First-principles data

Ag₂Cl₆CoMn [R3]; r²SCAN+U shifted to the HSE06 gap; direct absorption edge (α = 1 μm⁻¹): 3.80 eV; calculated E_onset − Eg: 0.12 eV; direct absorption edge (α = 10 μm⁻¹): 4.52 eV; absorption coefficient at 589 nm from direct transitions: 0.00 per μm; ideal solar cell efficiency η (thickness L = 0.5 μm, direct absorption): 0.3 %
Au₆CaSr₂ [P6/mmm]; r2SCAN (remark: metallic, and in good metals electrons carry most of the heat); B/G ratio: 3.48; longitudinal speed of sound: 2.83 km/s; transverse acoustic velocity: 1.29 km/s; Debye sound velocity vD: 1.45 km/s; θD: 149 K; theoretical minimum κL: 0.36 W m-1 K-1
Br₈H₂RbU [P1̄]; r²SCAN+rVV10; total magnetic moment per atom: 0.08 μB/atom
BiIn₁₆Sn₁₂ [Cm]; r2SCAN; Bader partial charge averaged over In sites: 0.13 e; Bader partial charge averaged over Sn sites: -0.15 e; Bader partial charge averaged over Bi sites: -0.31 e